DFT results

Within hybrid DFT (HSE06), the aluminum-gallium pair (Al_Ge–Ga_Ge) in rutile germanium dioxide (charge -1, spin 1/2, about Cs symmetry, nucleus: Ga with 6 O at 1.89 to 2.05 Å, part of the defect, 2.05 Å from the atom with the most spin) (remark: the isotropic part lacks core polarization) is found to have a smallest-magnitude principal value of the ⁶⁹Ga hyperfine tensor of -37.0 MHz, a middle principal value of A(⁶⁹Ga) by magnitude of -37.6 MHz and a largest-magnitude principal value of the ⁶⁹Ga hyperfine tensor of -39.2 MHz. Within r2SCAN+rVV10, HBr-covered hexagonal La2O3(0001) (7.5 HBr per nm², starting from the bare surface) (surface unit cell of 1.20 nm²) (remark: a rebuilt layer, which a real surface needn't reach) is found to have a N_broken (back bonds, per cell) of 28. Within HSE06 + transition-state theory with a kT/h prefactor, a Si dangling bond (backed by two Si and one Ge, a centre of the Pb family) near the interface of SiO2 on strained Si0.75Ge0.25(001), lattice-matched in-plane to Si (0.9 Å into the Si0.75Ge0.25 from interface 1, total charge 0, reaction: Si-H + H2S → Si-SH + H2) (remark: one path at one site in one model; the reactants have a lower arrangement; not checked against measurements) is found to have a log10 of the forward rate constant (s⁻¹) from the ZPE-corrected barrier at 125 °C of -1.3 and a log10 of the forward rate constant (s⁻¹) from the ZPE-corrected barrier at 400 °C of 4.7. the reaction TaCp(CO)2* → Ta(CO)2* + (Cp)* on N-terminated ε-TaN(10-11) was studied in rev-vdW-DF2 (remark: this method puts whole depositions too far uphill; a pose with a barely broken bond is lower), where its surface reaction energy ΔE, each adsorbate in its own cell equals 0.00 eV. Lanthanum at the aluminum position (La_Al) in cubic platinum dialuminide [Fm-3m] (element-rich limits at μ_i = μ_i(pure element) or where a vacancy formation energy reaches zero, other compounds neglected) was studied in RPBE on r2SCAN geometries (remark: not checked against measurements; may not be converged with the cell's size), where its dissolution energy of La from bulk La (Pt-rich) equals 0.00 eV and its dissolution energy of La from bulk La (Al-rich) equals 1.32 eV. a single Pd adatom on bare RuAl(110) was studied in RPBE (remark: the same calculation in r2SCAN+rVV10 missed its lab check on barriers), where its adatom migration barrier for hopping in the most favorable direction equals 0.422 eV. the formation of NiCl2* and CH3N(CH3)CH2CHN(CH3)CH3* from Ni(CH3N(CH3)CH2CHN(CH3)CH3)Cl2* on NiAl(110) terminated by both Al and Ni atoms was studied in rev-vdW-DF2, where its absolute value of the transition-state imaginary frequency, frozen slab equals 145 cm⁻¹, its transition-state net Bader charge of the adsorbate equals -2.01 e and its ZPE(TS) − ZPE(reactant state) equals -0.06 eV. The carbon-gallium pair (C_O–Ga_In) in bixbyite indium oxide (charge +3, spin 1/2, on the In site with 6 O at a mean 2.19 Å, about C1 symmetry, nucleus: In with 5 O at 2.08 to 2.29 Å, 6.24 Å from the atom with the most spin) was studied in r2SCAN on HSE06 geometries (remark: probably depends on the cell's size), where its NQCC of ¹¹⁵In equals 211 MHz and its Voronoi atomic spin population ρ equals 0.012 electrons. Ca on Zn's site in MgZnSe2 [P-4m2] (an ordered alloy) was studied in DD-RSH-CAM (remark: a charge may not be stable; a further charge may be stable), where its upper limit of the stable charge-state range equals 2 e and its lowest stable defect charge state equals 0.00 e. Within DD-PBE0 on HSE06 geometries, substitutional manganese (Mn_Ge) in germanium (at the measured lattice, charge -2, spin 5/2, about Td symmetry, nucleus: Mn with 4 Ge at 2.45 to 2.46 Å, part of the defect and with the most spin) (remark: transition-metal guests' couplings missed their lab check; the orbital term is left out, and may be large) is found to have an isotropic ⁵⁵Mn HFC a_iso of -35.5 MHz and a ⁵⁵Mn dipolar HFC constant (A∥ − A_iso)/2 of 0.00 MHz. Within DFT (PBEsol), diffusion of C within the plane of the Σ3 (111)/[1-10] symmetric tilt GB of FCC Cu (remark: the same calculation in r2SCAN missed its lab check) is found to have a segregation energy from the energetically most favorable site in bulk copper (negative if exothermic) of -0.04 eV. The germanium-hafnium pair (Ge_Al–Hf_Al) in aluminum nitride (charge +1, spin 1/2, about C1 symmetry, nucleus: Al with 4 N at 1.88 to 1.89 Å, 3.16 Å from the atom with the most spin) was studied in hybrid DFT (HSE06) (remark: this charge is never the stable one; the isotropic part lacks core polarization), where its isotropic hyperfine parameter a for ²⁷Al equals 28.5 MHz and its axial part b of the aluminum-27 hyperfine interaction (A∥ = A_iso + 2b) equals 1.96 MHz. Within ωB97M-V//r2SCAN+rVV10, the etch step (*O)2SiF2 + F(g) → (*O)SiF3 + *O• (F• breaking the Si-O back bond, from the Si side; once the site has reacted with 1 HF) on α-cristobalite SiO2(101) with 4.9 F atoms per nm² (surface unit cell of 1.63 nm²) (remark: r2SCAN+rVV10 missed its lab check on barriers; a barrierless path may exist; a structure isn't fully relaxed; semilocal DFT tends to lower or remove radicals' barriers) is found to have a relative energy of the transition state, with the separated reactants as zero of 0.05 eV. a single Mo-for-W substitution in a freestanding 2H-WS2 monolayer strained in plane to ε_xx = ε_yy = +4% was studied in rev-vdW-DF2, where its stable charge state at midgap Fermi level equals 0.00 e. CH3C(CH)NH2 adsorbed on the Co/Si-terminated CoSi2(110) surface was studied in rev-vdW-DF2 (remark: this method missed its lab check), where its formation energy (gas-phase references: CH4, NH3, H2) equals 1.97 eV. Within r2SCAN+rVV10, the ligand transfer F* + PCl3 → Cl* + PFCl2, which hands Cl to a top Hf atom (originally bonded to 5 F and 3 O) on fluorinated m-HfO2(-111) with 18.3 F/nm² (surface unit cell of 1.31 nm²) (remark: this method missed its lab check on barriers; a lower path may exist; the starting site has a lower form; the surface is metastable, as it has a lower form) is found to have an activation barrier relative to the adsorbed state of 1.51 eV, a relative energy of the transition state, with the separated reactants as zero of 0.96 eV and an E_TS − E_products(ads) of 0.82 eV. The reaction NH3(g) + Cl* → NH2* + HCl(g) (exchange with a surface group; the molecule's H atom bonds to the surface group's Cl atom, and the rest of the molecule stays on the surface) at a surface In atom on otherwise adsorbate-free InN(10-10) surface (H on an adjacent N, 1.61 nm² surface cell) was studied in r2SCAN+rVV10, where its zero-point energy correction to the adsorption energy before reaction equals 0.12 eV and its ZPE contribution to the overall reaction energy, with reactants and products both at infinite separation equals -0.07 eV. Within ωB97M-V with measured sublimation enthalpies and rev-vdW-DF2's formation energy of the solid, the reaction 2 Ni(CH2CHCH2)Cp(g) + 2 SiH3Cl(g) → Ni2Si(s) + 2 CpH(g) + 2 CH3CHCH2(g) + SiCl2(g) + H2(g) (remark: this method missed its lab check) is found to have an enthalpy of reaction at 298 K of -3.56 eV. Within r2SCAN with semicore states, amorphous In-Ga-Zn oxide (In:Ga:Zn = 1:3:6) (defect-free) (remark: such values missed their lab check; a learned potential made the glass) is found to have a mean size of the quadrupole coupling C_Q of ⁶⁷Zn, highest of 8 quenched samples of 25.3 MHz, a 1σ spread in mean magnitude of C_Q for ⁶⁷Zn between 8 independently quenched samples of 1.4 MHz, a mean size of the quadrupole coupling C_Q of ⁷¹Ga, mean over 8 quenched samples of 17.6 MHz, a mean size of the quadrupole coupling C_Q of ⁷¹Ga, lowest of 8 quenched samples of 15.4 MHz, a mean size of the quadrupole coupling C_Q of ⁷¹Ga, highest of 8 quenched samples of 20.7 MHz and a 1σ variation of the mean ⁷¹Ga C_Q magnitude across 8 quenched samples of 2.2 MHz. aqueous-phase Si–O bond scission by H3PO4 + H3O⁺ in the SiO2 model cluster Si(OSiH3)3-OSiH3 (3 more waters included explicitly, 1 mol dm⁻³ etchant with its components already associated, proceeds associatively) was studied in ωB97M-V/C-PCM//B3LYP-D4 (remark: this method missed its lab check), where its overall free-energy barrier ΔG‡ (25 °C, largest climb from the reactants or any earlier minimum) equals 92.4 kJ mol⁻¹ and its decadic logarithm of the Eyring–Polanyi rate per bond in s⁻¹ at 25 °C with the pre-formed etchant complex at 1 mol dm⁻³ equals -3.4. Interstitial In in Ni3Si [Pm-3m] was studied in RPBE on r2SCAN geometries (remark: not checked against measurements; a lower, disordered structure isn't counted; it pushes an atom of Ni off its site), where its In defect formation energy (reference: elemental bulk In) equals 4.63 eV. Within r2SCAN+rVV10, a Sb adatom on Zn(0001) is found to have a d_TS(ad–Zn), shortest, lowest-barrier hop of 2.62 Å, a z_TS − z_top(clean) for the lowest-barrier hop of 2.18 Å, a Bader charge at the saddle point of the lowest-barrier hop of -0.24 e and a magnitude of the Hirshfeld atomic spin population N↑ − N↓ of the adatom at the easiest hop's saddle point of 0.00 μ_B. intergranular diffusion of Cl along the Σ5 (210)[001] symmetrical tilt boundary in fcc Rh was studied in RPBE (remark: the same calculation in r2SCAN missed its lab check), where its activation energy for diffusion along [001] (including any defect formation energy) equals 0.90 eV, its activation energy for diffusion along [1-20] (including any defect formation energy) equals 1.64 eV, its change in diffusion activation energy from bulk to boundary (direction of lowest activation energy) equals -1.70 eV and its activation enthalpy of s·δ·D_gb relative to volume diffusion, lowest-energy direction equals -3.13 eV. Interstitial hydrogen (H_i) in theta-alumina [C2/m] (defect charge +1, Cs point symmetry) was studied in DFT (r2SCAN), where its length of the defect's H-O bond equals 0.974 Å, its H···O distance from the defect H atom to the nearest acceptor it points toward equals 2.159 Å and its net spin magnetic moment equals 0 μ_B.